W(110) + 0.9 F nm⁻² (terrace), etch step *W + *F → WF(g) (the W is an adatom, and takes F from the terrace), 1.13 nm² cell
functional: transition-state theory on rev-vdW-DF2//r²SCAN+rVV10
remark: not checked against measurements; a higher saddle may lie on the way; the products lie above the transition state; the saddle may be that of another motion
log10 of the rate constant for crossing the barrier (in s⁻¹) at 25 °C: 7.3
log10 of the rate constant for crossing the barrier (in s⁻¹) at 250 °C: 9.7
log10 of the rate constant for crossing the barrier (in s⁻¹) at 600 °C: 11.0

clean silicon (001) 2×1 surface under an equibiaxial in-plane strain of +1.5%, reaction GeH4(g) → GeH3* + H* (dissociative adsorption) at the two atoms of one dimer (bare Si and bare Si), 2.44 nm² cell
functional: transition-state theory on rev-vdW-DF2//r²SCAN+rVV10
remark: r2SCAN+rVV10 missed its lab check on barriers
log10 of the rate constant in s⁻¹ from the adsorbed state at 800 °C: 10.8
log10 of the rate constant in s⁻¹ from the adsorbed state at 1000 °C: 11.0

Nb(110) with 0.8 Br per nm² on its terrace, etch step *Nb + *Br → NbBr(g) (the Nb is an adatom, and takes Br from the terrace), 1.23 nm² cell
functional: transition-state theory on rev-vdW-DF2//r²SCAN+rVV10
remark: not checked against measurements; its electronic state is in doubt; the products lie above the transition state; the saddle may be that of another motion
log10 of the rate constant for crossing the barrier (in s⁻¹) at 25 °C: 5.7
log10 of the rate constant for crossing the barrier (in s⁻¹) at 250 °C: 8.6
log10 of the rate constant for crossing the barrier (in s⁻¹) at 600 °C: 10.1

otherwise hydrogen-terminated Si(111) surface, reaction Br* + H* → HBr(g) (recombinative desorption) at two neighbouring top atoms (Ge-Br and Ge-H), 1.15 nm² cell
functional: transition-state theory on RPBE//r²SCAN+rVV10
remark: r2SCAN+rVV10 missed its lab check on barriers; the products lie above the transition state
log10 of the rate constant in s⁻¹ at 400 °C: -2.2
log10 of the rate constant in s⁻¹ at 600 °C: 1.4
log10 of the rate constant in s⁻¹ at 800 °C: 3.7
log10 of the rate constant in s⁻¹ at 1000 °C: 5.3

H-Ge(110) surface with each top Ge atom singly terminated, etch step (*Ge)(*GeH)2GeF + HF(g) + HF(g) → (*Ge)(*GeH)GeF2 + *GeH2 + HF(g) (HF breaking the Ge-Ge chain bond, with a second HF as the proton's relay), 1.36 nm² cell
functional: transition-state theory on rev-vdW-DF2//r²SCAN+rVV10
remark: r2SCAN+rVV10 missed its lab check on barriers
log10 of the rate constant in s⁻¹ for reaction from the adsorbed state at 25 °C: -20.8
log10 of the rate constant in s⁻¹ for reaction from the adsorbed state at 250 °C: -6.6
log10 of the rate constant in s⁻¹ for reaction from the adsorbed state at 600 °C: 0.9

silanol-terminated SiO2(101) in the α-cristobalite structure, α_OH = 4.9 OH/nm² (single silanols only), reaction O-Mo(NMe2)3* + H2O → O-Mo(NMe2)2(OH)* + HNMe2 (co-reactant's ligand exchange; following O-H* + Mo(NMe2)4 → O-Mo(NMe2)3* + HNMe2; the grafted Mo is bonded to one O of the surface), 1.63 nm² cell
functional: transition-state theory on rev-vdW-DF2//r²SCAN+rVV10
remark: r2SCAN+rVV10 missed its lab check on barriers; a lower path may exist; the products lie above the transition state
log10 of the rate constant in s⁻¹ from the adsorbed state at 300 °C: 9.5
log10 of the rate constant in s⁻¹ from the adsorbed state at 400 °C: 9.8

otherwise H-covered 4H-SiC(000-1) with bilayer steps, reaction SiH3* + H* → SiH2* + H2(g) (elimination from an adsorbed fragment; the group's H leaves with the other site's H) at an atom of a step's edge and the lower terrace's nearest (Si-SiH3 and C-H), 2.62 nm² cell
functional: transition-state theory on RPBE//r²SCAN+rVV10
remark: not checked against measurements
log10 of the rate constant in s⁻¹ at 1100 °C: 1.5
log10 of the rate constant in s⁻¹ at 1350 °C: 3.2
log10 of the rate constant in s⁻¹ at 1600 °C: 4.5

clean silicon (001) 2×1 surface under an equibiaxial in-plane strain of −1.5%, reaction Al (adatom) + Si (top layer) → Al (top layer) + Si (adatom) (an adatom's exchange into the top layer), 2.29 nm² cell
functional: transition-state theory on rev-vdW-DF2//r²SCAN+rVV10
remark: not checked against measurements; a lower path may exist
log10 of the rate constant in s⁻¹ at 400 °C: 2.0
log10 of the rate constant in s⁻¹ at 600 °C: 4.5
log10 of the rate constant in s⁻¹ at 800 °C: 6.1
log10 of the rate constant in s⁻¹ at 1000 °C: 7.2

(0001) surface of fluorinated α-Al2O3, 10.2 F atoms/nm², ligand transfer F* + TiCl4 → Cl* + TiFCl3, which hands Cl to a top Al atom (originally bonded to 2 O and 2 F), 1.37 nm² cell
functional: transition-state theory on r²SCAN+rVV10
remark: this method missed its lab check on barriers; a higher saddle may lie on the way; a lower path may exist; the products lie above the transition state; the starting site has a lower form
log10 of the rate constant (s⁻¹) from the adsorbed state at 150 °C: 11.8
log10 of the rate constant (s⁻¹) from the adsorbed state at 250 °C: 12.0
log10 of the rate constant (s⁻¹) from the adsorbed state at 350 °C: 12.1

diamond(111), with one H on each top C atom, reaction C-H* + HfCl4 → C-HfCl3* + HCl (ligand exchange on a hydrogen-ended surface), 0.88 nm² cell
functional: transition-state theory on r²SCAN+rVV10
remark: not checked against measurements
log10 of the rate constant in s⁻¹ from the adsorbed state at 300 °C: -19.1
log10 of the rate constant in s⁻¹ from the adsorbed state at 400 °C: -14.4

hydroxylated (111) surface of bixbyite-type In2O3, bearing 3.4 bridging OH groups per square nanometre, reaction OH* + aniline → NHPh* + H2O (surface group's replacement), 1.78 nm² cell
functional: transition-state theory on HSE06-D3(BJ)//r²SCAN+rVV10
remark: not checked against measurements; a higher saddle may lie on the way; the product isn't quite the equation's; the products lie above the transition state
log10 of the rate constant in s⁻¹ from the adsorbed state at 100 °C: 3.7
log10 of the rate constant in s⁻¹ from the adsorbed state at 200 °C: 5.6
log10 of the rate constant in s⁻¹ from the adsorbed state at 300 °C: 6.9
log10 of the rate constant in s⁻¹ from the adsorbed state at 400 °C: 7.8

otherwise H-covered AlN(0001)-2×2 with N adatoms, reaction NH2* + H* → NH3(g) (recombinative desorption) at an adatom and the nearest rest atom (N-H and Al-NH2), 1.00 nm² cell
functional: transition-state theory on HSE06-D3(BJ)//r²SCAN+rVV10
remark: r2SCAN+rVV10 missed its lab check on barriers; the products lie above the transition state
log₁₀(k/s⁻¹) for barrier crossing at 1100 °C: 5.0
log₁₀(k/s⁻¹) for barrier crossing at 1350 °C: 6.2
log₁₀(k/s⁻¹) for barrier crossing at 1600 °C: 7.0